DFT results

- Al3BN4 in Cmc2_1, No. 36, aluminum-site zinc (Zn_{Al}) (site 2 of 2), site fraction 1/18: DFT (LDA) net spin moment of the cell 0.905 μB, largest spin moment on one atom 0.106 μB
- Co2Ni3CuAl6 in Pmm2, No. 25: EAM (force field) volume 13.3 Å³/atom
- zirconium silicon selenide in P4/nmm, No. 129, (100) surface plane, slab thickness = 9.0 Å: DFT-PBEsol surface energy 1.76 J/m2
- W2Se3S, sheet: HSEsol (remark: doubtful) ionization energy 5.53 eV